Calculated properties

PBEsol predicts that lithium hexafluorostannate (P321) ((10-10) biaxial strain, ε<sub>∥</sub> = +2%, ε<sub>⊥</sub> = 0) has a conduction-band effective mass of 0.78 m0.

r²SCAN gives Sc<sub>3</sub>Y<sub>2</sub>Ga<sub>2</sub>N<sub>7</sub> (R3m) (under 3 GPa) a conduction-band effective mass of 0.39 m0.